DFT results

Formula	Symmetry	Functional	Calculated band gap [eV]
LiTaO<sub>2</sub>	#194	DD-RSH-CAM with spin-orbit coupling	2.73
LaPd3S4	Pm-3n	r2SCAN	0.00
Sr3Sc4O9	R3	HSE06	5.07
Ca<sub>4</sub>N<sub>2</sub>BrF	#6	HSE06	2.75